DFT results

Crystal, Symmetry, Functional, Mean separation ⟨d⟩ between rubidium and its 13 closest neighbors [angstrom]
ordered Cs0.5Rb0.5Hg, P-1, r2SCAN meta-GGA, 4.186